Calculated properties

ZrRh5P (#123) | r2SCAN | density of states within about 0.4 eV of the Fermi level: 0.670 states/eV per atom
BaBr2 (#157), neutral Ba vacancy (V_Ba) (site 2 of 2), 27-atom cell, Br-rich | vdW-DF-C09 (remark: doubtful: it includes the strain energy of another functional's geometry) | formation energy: 0.74 eV
Ba3AsPS8 (#156) | SG4 | median energy of the optical transitions: 5.899 eV
Mn2AlSi(110) surface (#123), 6.1 Å film | PBEsol+DMFT | largest lasting moment of a d shell in the paramagnet: 2.719 μB | largest instantaneous moment of a d shell: 3.075 μB
Y3ScO6 (#148), S at the O position (S_O) (site 2 of 2), 1 in 24 | LDA (remark: doubtful: it includes the strain energy of another functional's geometry) | substitution energy: 3.41 eV
Sr3Ag2Zn2P4 (P-3m1), Se substituting for P (4-fold site), 1 in 16 | r2SCAN | substitution energy: -0.41 eV
SrScCuTe3 (P21/m), (010) surface, 10.5 Å film | PBEsol | ionization potential: 4.54 eV
HfAgAu3 (Amm2) | SOGGA | formation energy: -0.30 eV/atom